Computed values

compound & case & theory & remark & log10(R_Mo(110)/R_Si3N4) for uptake at 150 °C & log10(R_Mo(110)/R_Si3N4) for uptake at 250 °C & log10(R_Mo(110)/R_Si3N4) for uptake at 350 °C \\
\hline
bare Mo(110) vs. amorphous Si3N4 (4.3 nm⁻² NH2, 4.3 nm⁻² NH) & initial uptake of bis(ethylbenzene)molybdenum after the inhibitor (dimethylamino)trimethylsilane (100 Pa; a full layer wherever it stays), 10 Pa precursor partial pressure & transition-state theory on rev-vdW-DF2//r²SCAN+rVV10 (no better than guessing on published processes) & this method missed its lab check on sticking probabilities; first steps on ideal surfaces, not a film's selectivity; one patch of a glass that a learned potential made; the slab has a lower form; this approach missed its lab check on selectivity; uptake on Mo(110) is rough; uptake on Si3N4 is rough & 7.7 & 6.3 & 5.5 \\